ωB97M-V/SMD//B3LYP-D4 predicts that the intermediate in the aqueous cleavage of the In-Sb bond of In(OH)2(H2O)-SbH2 (a cluster model of InSb) by OH⁻ (3 further explicit waters, etchant at 1 mol/L, hydrolysis; at this point: with the bond broken and no new group other than water on the metal) has a In-Sb Wiberg bond order (bond to the leaving group) of 0.06, an intrinsic atomic orbital charge on the central In of 1.56 e and an intrinsic atomic orbital charge on the leaving Sb of -0.51 e. ωB97M-V/SMD//B3LYP-D4 gives the first intermediate along the pathway for aqueous In–Sb cleavage by H3PO4 in InSb modeled as the In(OH)2(H2O)-SbH2 cluster (3 further explicit waters, etchant at 1 mol/L, a path on which the metal first binds the new group; at this point: with the bond whole and a new group other than water on the metal) a In-Sb Wiberg bond order (bond to the leaving group) of 1.03, an intrinsic atomic orbital charge on the central In of 1.19 e and an intrinsic atomic orbital charge on the leaving Sb of 0.16 e.